Simulation summary

MgIrSn intermetallic in F$\bar{4}$3m, (331)-oriented surface
functional: r²SCAN
surface energy: 1.15 J m-2

Fe$_{2}$TaAl intermetallic in P4/mmm
functional: r²SCAN
K$_{0}$: 238 GPa

Fe$_{3}$Rh$_{2}$Al intermetallic in P4/mmm, elements: metals
functional: r²SCAN
lowest antisite pair formation energy: 0.62 eV

Cs$_{12}$(HF)(SH)$_{6}$(SeH)$_{4}$Te in Pm, (001)-oriented surface
functional: r²SCAN+rVV10
surface energy: 0.32 J m-2

Ba24Ir(BO3)8P7 in P3m1, (10-11) surface
functional: r²SCAN
surface energy: 0.64 J m-2

Sr$_{5}$Si$_{2}$BrF in I4/mcm
functional: r²SCAN
magnetic moment: 0.00 μ_B/atom

CeSc$_{2}$In$_{9}$(BO$_{3}$)$_{12}$ in P$\bar{3}$
functional: r²SCAN
average volume per atom: 10.6 Å^3/atom

GeSiSe$_{3}$ in C2/m
functional: r²SCAN+D4
density ρ: 4.40 g/cm^3
formation energy with respect to competing phases: 59 meV per atom

barium lanthanum antimonide BaLa$_{3}$Sb$_{3}$ in R3c
functional: r²SCAN
shear modulus G: 24 GPa
Young's modulus of elasticity: 60 GPa

Ba2PtScO3 in P4/nmm
functional: r²SCAN
magnetic moment: 0.00 μ_B/atom

Na$_{5}$WSbSe$_{2}$S$_{6}$ in P2
functional: r²SCAN
density ρ: 3.28 g/cm^3
formation energy with respect to competing phases: 8 meV per atom
energy of cohesion: 3.52 eV atom⁻¹

HfSiTe in P4/ncc
functional: r²SCAN+D4
ΔH$_{f}$: -0.79 eV atom⁻¹